Calculated properties

Within r2SCAN, Na2HgSiS2Se2 (Fmm2) is found to have a conduction-band effective mass of 0.22 m₀. Within optB88-vdW, SnCdS2 (C2) is found to have a conduction-band effective mass of 0.31 m₀. KCaIrH6 (F-43m) was studied in r2SCAN, where its conduction-band effective mass equals 0.59 m₀. Within rVV10, In2Ga4Te3SSe2 (Cm) is found to have a conduction-band effective mass of 0.17 m₀. Within HISS+SOC, Cs3OI (Pm-3m) is found to have a conduction-band effective mass of 0.34 m₀. Within TASK, K2FCl (R-3m) is found to have a conduction-band effective mass of 0.55 m₀. Within GAM, ordered Cs0.5Rb0.5O (C222_1) is found to have a conduction-band effective mass of 1.30 m₀. Within HSE06, AuGeAs (R3m) is found to have a conduction-band effective mass of 0.18 m₀.